Simulation summary

rhombohedral silver bifluoride (AgHF2) in R-3m by SevenNet-0 (machine-learned potential) → lowest optical phonon at the zone centre (negative if imaginary) 105.1 cm⁻¹
tetragonal Na5CoSO2 in P4/mmm, (001) in-plane biaxial strain of -1.5% by MACE-MPA-0 (machine-learned potential) → lowest optical phonon at the zone centre (negative if imaginary) 78.71 cm⁻¹